{"compound": "B4C(010)/Zn2SiO4(11-20)", "method": "r2SCAN+rVV10", "interface separation energy [J/m^2]": 3.37, "minimum interfacial distance [Å]": 1.43, "interfacial dipole energy [eV]": -0.893}
{"compound": "V3S(110)/Er(10-11)", "method": "r2SCAN+rVV10", "interface separation energy [J/m^2]": 2.53, "minimum interfacial distance [Å]": 2.64, "contact potential difference [eV]": 0.786}